compound, theory, remark, result
I-4 ZnAl2Te4(100) on P42/mnm GeO2(110), r²SCAN+rVV10, -, interfacial work of separation 0.237 J m-2; shortest interatomic distance across the interface 1.82 angstrom; interfacial dipole -0.354 eV
tetragonal BaTiO3 (210)/trigonal CaI2 (0001), r²SCAN+rVV10, -, interfacial work of separation 0.315 J m-2; shortest interatomic distance across the interface 3.13 angstrom
R-3m PtCoO2(0001) on P63/mmc Hf3Al3C5(0001), r²SCAN+rVV10, -, interfacial work of separation 5.24 J m-2; shortest interatomic distance across the interface 2.31 angstrom; contact potential difference (CPD) 1.82 eV
α-V3S (100)/cubic LaSb (100), r²SCAN+rVV10, -, interfacial work of separation 2.15 J m-2; shortest interatomic distance across the interface 2.71 angstrom; contact potential difference (CPD) -0.301 eV
cubic TiN (100)/orthorhombic TcP3 (100), r²SCAN+rVV10, this method failed a lab check: work of separation, interfacial work of separation 1.35 J m-2
cubic TiRu (110)/monoclinic Ta6S (10-1), r²SCAN+rVV10, -, interfacial work of separation 4.11 J m-2; shortest interatomic distance across the interface 2.37 angstrom; contact potential difference (CPD) 0.762 eV
orthorhombic ZnSiN2 (010)/cubic Cu3NbS4 (110), r²SCAN+rVV10, -, interfacial work of separation 0.888 J m-2; shortest interatomic distance across the interface 1.89 angstrom; interfacial dipole 0.415 eV
cubic CdTe (111)B/orthorhombic BaSiO3 (001), r²SCAN+rVV10, -, interfacial work of separation 0.568 J m-2; shortest interatomic distance across the interface 2.13 angstrom; interfacial dipole 1.37 eV
Ia-3 La2O3(110) on Pm-3m SrZrO3(110), r²SCAN+rVV10, -, interfacial work of separation 1.64 J m-2; shortest interatomic distance across the interface 2.08 angstrom; interfacial dipole -1.52 eV
CuPd (110) on top of TaN-terminated TaN (11−21) (ε-TaN structure), r²SCAN+rVV10, -, interfacial work of separation 3.08 J m-2; Wad (capped at 2γ_metal) 3.08 J m-2; contact angle 54.5 °; interfacial separation 2.03 angstrom
Pca21 ZrO2(110) on R-3m KPrS2(10-14), r²SCAN+rVV10, -, interfacial work of separation 0.951 J m-2; shortest interatomic distance across the interface 2.30 angstrom; interfacial dipole -0.382 eV
rhombohedral RbLuSe2 (10-11)/rhombohedral NaHF2 (01-12), r²SCAN+rVV10, -, interfacial work of separation 0.342 J m-2; shortest interatomic distance across the interface 2.19 angstrom; interfacial dipole -0.220 eV
monoclinic CuAl (001)/cubic KMnF3 (100), r²SCAN+rVV10, this method failed a lab check: work of separation, interfacial work of separation 1.06 J m-2
Fm-3m Li2Te(110) on F-43m BAs(110), r²SCAN+rVV10, -, interfacial work of separation 0.775 J m-2; shortest interatomic distance across the interface 2.42 angstrom; interfacial dipole -1.53 eV
Pnma LaLuO3(100) on I-42d CuInSe2(110), r²SCAN+rVV10, -, interfacial work of separation 1.13 J m-2; shortest interatomic distance across the interface 1.98 angstrom; interfacial dipole -1.10 eV
orthorhombic PbBr2 (001)/rhombohedral Al2O3 (0001), r²SCAN+rVV10, -, interfacial work of separation 0.855 J m-2; shortest interatomic distance across the interface 2.38 angstrom; interfacial dipole -0.0393 eV